Computed values

1. C2NF3 (R3m), gap: G0W0: the Bethe-Salpeter equation (on r2SCAN's bands, from G0W0's gap) calculated photon energy of the first bright exciton (counted from G0W0's gap) 8.58 eV